First-principles data

Au / MS2 / N(E) within ~0.2 eV of EF: 0.281 states/eV per atom / ⟨vF⟩: 13.54 10⁵ m/s